DFT results

chalcopyrite zinc silicon arsenide, temperature: 900 | r2SCAN+rVV10 | c-axis κ_lat at 900 K from first-principles Boltzmann transport (r²SCAN) 5.91 W/m-K